First-principles data

## (101) surface of α-cristobalite SiO2 with 4.9 Q³ silanols/nm², band of the umbrella of CH3 bonded to N (6 modes per cell) at the reacting site after the step O-H* + HfCp(NMe2)3 → O-Hf(NMe2)3* + CpH, 1.6 nm² surface cell
GGA-PBEsol results
remark: not checked against measurements; the product may have lower forms
infrared intensity (per cell, field normal to the surface): 4.5 km/mol